Computed values

formula	space group	case	functional	remark	surface energy [J/m2]
orthorhombic magnesium tin nitride (MgSnN2)	Pna21, No. 33	(100) face, 11.8 Å film	DFT (r2SCAN)	-	1.8
Ba2Sr3Ca4	C2/m	(100) surface, 8.3 Å film	MACE-MPA-0 (machine-learned potential)	-	0.4
tetragonal calcium iridium platinum silicide (CaIrPtSi2)	P4/nmm, No. 129	(100) face, 6.1 Å film	r²SCAN+SOC	-	1.6
monoclinic Hf2Nb2CN3(110) surface	P2/m, No. 10	8.0 Å film	DFT (PBEsol)	-	2.3
orthorhombic intermetallic YScIr(001) surface	Pnma, No. 62	17.1 Å film	hybrid DFT (HSE06)	doubtful: it includes the strain energy of another functional's geometry	1.2
trigonal intermetallic Mg6Ir2Ag(11-20) surface	P-3m1, No. 164	6.8 Å film	DFT (LDA)	doubtful: it includes the strain energy of another functional's geometry	1.4
LaYGa2	P4/mmm	(110) surface, 10.2 Å film	DFT (PBEsol)	-	1.1
orthorhombic intermetallic MgSc2In(110) surface	Pmmm, No. 47	10.3 Å film	PET-OMat-S (machine-learned potential)	-	1.0
tetragonal intermetallic BaLa4(101) surface	I4/mmm, No. 139	3.7 Å film	DFT (PBEsol)	-	0.8
tetragonal Rb2TeAt6(101) surface	I4/m, No. 87	20.2 Å film	r²SCAN+SOC	doubtful: it includes the strain energy of another functional's geometry	0.1
KLiS	P63/mmc	(11-20) surface, 4.2 Å film	PET-OMat-S (machine-learned potential)	-	0.4
tetragonal intermetallic PtCu3(100) surface	I4/mmm, No. 139	3.7 Å film	WC	doubtful: it includes the strain energy of another functional's geometry	2.2
tetragonal KNaLaNbO5(100) surface	P4/nmm, No. 129	8.6 Å film	DFT (PBEsol)	-	0.8
tetragonal intermetallic AuCuIn(001) surface	I4/mmm, No. 139	6.8 Å film	vdW-DF-cx	doubtful: it includes the strain energy of another functional's geometry	1.1
monoclinic ordered Sn0.75Ge0.25Se(010) surface	P2/c, No. 13	16.6 Å film	HISS	doubtful: it includes the strain energy of another functional's geometry	0.0
monoclinic Ag2Te2Se(100) surface	C2/m, No. 12	3.5 Å film	DFT (r2SCAN)	-	0.3
rhombohedral intermetallic CaRuGa2(11-20) surface	R-3m, No. 166	10.5 Å film	PET-MAD-S 1.6 (machine-learned potential)	-	1.4
tetragonal magnesium lanthanum phosphide (MgLa2P2)	P4/mbm, No. 127	(100) face, 11.5 Å film	SevenNet-l3i5 (machine-learned potential)	-	1.1
tetragonal BaMgAsH(100) surface	P4/nmm, No. 129	11.0 Å film	DFT (PBEsol)	-	0.8
Cu2Sn3	P63/mmc	(0001) surface, 18.8 Å film	PET-OMat-S (machine-learned potential)	-	0.6
Ag2SnTiS4	Pmn21	(010) surface, 13.1 Å film	HISS	doubtful: it includes the strain energy of another functional's geometry	0.1
tetragonal Zn3SSe2(100) surface	I-4m2, No. 119	5.9 Å film	PET-MAD-S 1.6 (machine-learned potential)	-	0.5
tetragonal ordered In0.6Ga0.4As0.4Sb0.6(100) surface	I-4m2, No. 119	8.7 Å film	SevenNet-0 (machine-learned potential)	-	0.3
MgAl2GeO6	C2/c	(100) surface, 7.9 Å film	MACE-MPA-0 (machine-learned potential)	-	0.2